Simulation summary

Task: estimate the DD-RSH-CAM result for the Pdᵢ defect in B20 ruthenium monosilicide (remark: this charge state isn't settled).
Answer: d_min(Pd–Si), q = +1 2.14 Å and d_min(Pd–Si), q = -2 2.14 Å